First-principles data

According to r2SCAN ΔSCF on HSE06 geometries, a Ge atom (bonded to 1 Si at 2.40 Å and 2 Ge at 2.45 to 2.60 Å; 2.1 Å from the defect's centre; 4.9 Å into the Si0.5Ge0.5 from the interface) at a Ge vacancy (charge 0; 3.5 Å into the Si0.5Ge0.5 from the interface) in a stack of pseudomorphic Si0.5Ge0.5 layer on the Si(001) substrate (remark: atoms' shifts narrowly missed their lab check; one small model of the interface) has a Ge 2p binding energy shift referenced to the average in the interior of defect-free Si0.5Ge0.5 of -0.21 eV.